We ran r2SCAN+rVV10 on wurtzite Al0.75Sc0.25N with Mg on 4.17% of the cation sites and O on 4.17% of the anion sites (stress-free, one quasi-random Al34Sc12Mg2N46O2 cell) (remark: this method missed its lab check) and found that its electromechanical coupling kt² is 17.7 %. When ZnO (wurtzite), Ca content 8.33% of cation sites ((0001) film, biaxial strain ε = 0%, one quasi-random cation arrangement in a Zn44Ca4O48 cell) is calculated with r2SCAN (remark: not checked against measurements), the electromechanical coupling kt² is 11.4 %. We ran HSE06 on wurtzite GaN with Be on 6.25% of the cation sites and compensating vacancies on 2.08% of the N sites (stress-free, one quasi-random Ga45Be3N47 cell) (remark: not checked against measurements) and found that its electromechanical coupling kt² is 1.7 %. When wurtzite AlN with Be on 25% of the cation sites and Si on 25% of the cation sites (stress-free, one quasi-random Al24Be12Si12N48 cell) is calculated with HSE06 (remark: the same calculation in r2SCAN+rVV10 missed its lab check), the electromechanical coupling kt² is 3.4 %. When GaN (wurtzite), La content 8.33% of cation sites ((0001) film, biaxial strain ε = +2%, one quasi-random cation arrangement in a Ga44La4N48 cell) is calculated with r2SCAN+rVV10 (remark: not checked against measurements), the electromechanical coupling kt² is 3.7 %. When magnesium- and zirconium-codoped wurtzite AlN, with 4.17% and 4.17% of cation sites occupied, respectively (stress-free, Al44Mg2Zr2N48 SQS supercell, one configuration) is calculated with HSE06 (remark: the same calculation in r2SCAN+rVV10 missed its lab check), the electromechanical coupling kt² is 9.3 %. We ran r2SCAN+rVV10 on wurtzite Al0.75Sc0.25N with 4.17% Si on the cation sublattice and 4.17% C on the anion sublattice (stress-free, Al34Sc12Si2C2N46 SQS supercell, one configuration) (remark: this method missed its lab check) and found that its electromechanical coupling kt² is 17.8 %. We ran r2SCAN+rVV10 on wurtzite AlN with In on 16.7% of the cation sites and Y on 16.7% of the cation sites (stress-free, one quasi-random Al32In8Y8N48 cell) (remark: this method missed its lab check) and found that its electromechanical coupling kt² is 8.7 %.